Computed values

Li3BO3 (P21/c, monoclinic) was studied in derived from the Bethe-Salpeter equation (on r²SCAN's bands, from G0W0's gap), with any spin-orbit correction, where its E_opt (lowest bright exciton, with any SOC correction) equals 8.37 eV.
Within derived from HSE06, and from the Bethe-Salpeter equation (on r²SCAN's bands, from G0W0's gap), with any spin-orbit correction, calcium-ferrite-type CaGa2O4 is found to have an E_opt (lowest bright exciton, with any SOC correction) of 5.65 eV.
melilite-type Ba2ZnGe2O7 was studied in the Bethe-Salpeter equation (on r²SCAN's bands, from G0W0's gap), with any spin-orbit correction, where its E_opt (lowest bright exciton, with any SOC correction) equals 5.52 eV.